First-principles data

With DFT-PBEsol, we obtain for monoclinic ordered Cd0.75Zn0.25S [Cc] a theoretical widest gap near the Fermi level of 1.153 eV and a theoretical gap between filled and empty levels of 1.153 eV.

Calculations on the (010) face of wurtzite-derived zinc titanium nitride (d_slab = 6.5 Å) with DFT-HSE06 yield a mean distance to the nearest neighbour of 1.882 Å, a distance between the film's outermost nuclei of 4.892 Å and a shortest distance between two atoms of 1.761 Å.